zirconium silicon selenide (P4/nmm), on the lattice of ZrSiS by MACE-MPA-0 (machine-learned potential) → shear modulus (Hill average) 117.4 GPa, Young's modulus (Hill average) 296.8 GPa, elastic constant C11 352.6 GPa, elastic constant C12 162.8 GPa, elastic constant C13 133.6 GPa, elastic constant C33 327.5 GPa
ZrAl (R-3m) by RPBE → calculated band gap 0.00 eV [experiment: ZrAl (Cmcm): band gap = 0 eV (metallic, no gap)]
MnFeNi₆ (P4/mmm), -3.6% biaxial strain in the (001) plane, other dimensions held by DFT (PBEsol) → density of states within about 0.2 eV of the Fermi level 0.799 states/eV per atom, spin polarisation near the Fermi level -21.40 %, largest spin moment on one atom 3.026 μB, energy relative to the unstrained cell 45.66 meV/atom, mean in-plane stress, positive in tension -20.80 GPa
TaS2, sheet by MACE-MPA-0 (machine-learned potential) (remark: without LO-TO splitting) → highest zone-center phonon 355 cm-1
zinc blende cadmium monosulfide (F-43m), +3% biaxial strain in the (001) plane, other dimensions held by DFT (PBE) → calculated band gap 0.86 eV [experiment: unstrained CdS (sphalerite, F-43m): band gap = 2.42 eV (298 K)]
B₄C₂Ge (R3m), at 3 GPa by DFT (PBE) → volume 8.4 Å³/atom
B2 cobalt monoaluminide (Pm-3m), -0.5% biaxial strain in the (001) plane by EAM (force field) (remark: without LO-TO splitting) → highest zone-center phonon 293 cm-1
AgNaCl2 (R-3m) by DFT (PBE) → electron effective mass 0.36 m_e
Cu₆PtGa (P4/mmm), -1% biaxial strain in the (110) plane by MACE-MPA-0 (machine-learned potential) → volume 12.7 Å³/atom
MnCoSn₂ (P2/m) by MACE-MPA-0 (machine-learned potential) (remark: without LO-TO splitting) → highest zone-center phonon 234 cm-1
RbSrLaTeO₆ (F-43m), +1.6% biaxial strain in the (111) plane by PET-OMAD-S (machine-learned potential) (remark: doubtful: the cells may differ in a second way, such as a distortion that only some of them made, so their differences needn't come from the stated change) → energy relative to the unstrained cell -10.28 meV/atom, mean in-plane stress, positive in tension 0.514 GPa
PbGe (F-43m) by DFT-LDA → density of states within about 0.2 eV of the Fermi level 0.157 states/eV per atom, mean Fermi velocity 8.407 10⁵ m/s
Si₂GeSn (Pm), +4.5% biaxial strain in the (010) plane by DFT (PBE) → lattice constant a 7.453 Å, lattice constant b 4.037 Å, lattice constant c 7.489 Å, density 3.864 g/cm³, mean distance to the nearest neighbour 2.508 Å, shortest distance from Si to its first shell of neighbours 2.442 Å
Ti₃NbCo₈ (R3m), +3% biaxial strain in the (11-20) plane by DFT (PBEsol) → volume 12.4 Å³/atom
YFeNi₄C₈ (F-43m) by DFT (PBE) → volume 10.5 Å³/atom
InYAl₂N₄ (Pmm2) by DFT (PBE) → density 5.004 g/cm³, mean distance to the nearest neighbour 1.991 Å, lattice constant a 3.495 Å, lattice constant b 4.687 Å, lattice constant c 6.356 Å, mean distance from the Y site to its 5 nearest neighbours 2.286 Å